Calculated properties

According to r²SCAN, PbGe₃Se₄ in No. 139 (remark: doubtful: it includes the strain energy of another functional's geometry) has an energy of mixing from PbSe and GeSe in the I4/mmm structure of 53.98 meV/atom.